Simulation summary

In$_{2}$ZnSiN$_{4}$ in Pc, no. 7 by r2SCAN meta-GGA -> DOS effective mass of electrons m$_{de}$ 0.19 mₑ, hole density-of-states effective mass 1.74 mₑ, closest approach in energy of the next band to the lowest conduction band in the vicinity of the CBM 2.44 eV, smallest principal value of the conduction-band effective mass tensor 0.19 mₑ, m*$_{e}$ along the heaviest axis 0.21 mₑ, absolute CBM offset between spin channels 0.00 eV
Se$_{2}$S in P2/c, no. 13 by r²SCAN, without spin-orbit coupling, at 300 K -> DOS effective mass of electrons m$_{de}$ 2.17 mₑ, hole density-of-states effective mass 1.63 mₑ